First-principles data

MoCrS₄ [P6̄m2], +2.4% biaxial strain in the (0001) plane by PBE+D3(BJ) → lowest optical phonon frequency at Γ (imaginary shown as negative) 35.79 cm^-1
Ga₂NP [P3m1], on the lattice of Al2NP by LDA → lowest optical phonon frequency at Γ (imaginary shown as negative) 83.12 cm^-1
CuPt-ordered GaAlAs₂ [R3m], +3% uniaxial strain along [0001], other dimensions held by GFN1-xTB (tight binding) → lowest optical phonon frequency at Γ (imaginary shown as negative) 48.85 cm^-1
Ti₂AlC MAX phase [P6₃/mmc], at 12 GPa by PBE → lowest optical phonon frequency at Γ (imaginary shown as negative) 107.2 cm^-1
Cu₂InGaO₄ [P3̄m1] by PBE → lowest optical phonon frequency at Γ (imaginary shown as negative) 42.30 cm^-1
Ga₂InN₃ [Immm] by SevenNet-0+D3(BJ) (machine-learned potential) → lowest optical phonon frequency at Γ (imaginary shown as negative) -228.9 cm^-1
Ca₂SbPO₆ [Fm3̄m], at 12 GPa by MACE-MPA-0 (machine-learned potential) → lowest optical phonon frequency at Γ (imaginary shown as negative) -239.1 cm^-1
Mg₃ZnO₄ [Pm3̄m], at 15 GPa by PBEsol → lowest optical phonon frequency at Γ (imaginary shown as negative) 194.2 cm^-1, orientationally averaged electronic relative permittivity εr,∞ 3.575